[r2SCAN meta-GGA] LaPdMnGe2 (space group I-4m2), (100) surface, 4.2 Å film: magnetic moment = 0.81 μ_B/atom
[AM05+SOC] Co3ZrSc2 (space group P4/mmm, tetragonal): magnetic moment = 0.19 μ_B/atom
[HSE03] CrTi2Hf2N4 (space group Cm, monoclinic): magnetic moment = 0.16 μ_B/atom
[DFT-LDA] IrIn2O6 (space group P42/mnm), (001) surface, 4.9 Å film: magnetic moment = 0.00 μ_B/atom